First-principles data

layered hexagonal AlN by GGA-PBE → a-axis lattice constant 3.312 Å, unit-cell edge length c 4.187 Å, ρ 3.422 g/cc, mean NN distance 1.912 Å, minimum interatomic distance 1.912 Å [experimental value: AlN (point group 6mm, P63mc): density 3.26 g/cm³]
TiVO4 in Cmmm, #65 by GGA-PBEsol → average DOS within approximately ±0.2 eV of the Fermi level 0.461 states/eV per atom, spin polarization ratio near the Fermi energy 97.39 %, largest local spin magnetic moment μ_spin 0.735 μB